DFT results

With TASK on r2SCAN geometries, we obtain for Sn-doped 3C-SiC (F-43m, 7.6×10²⁰ cm⁻³, 1.56% of Si sites substituted) (neutral dopants on a regular lattice, r2SCAN cell of the dopant-free crystal, SOC off) (remark: not checked against measurements) a number of free carriers per dopant in the host's bands of 0.00.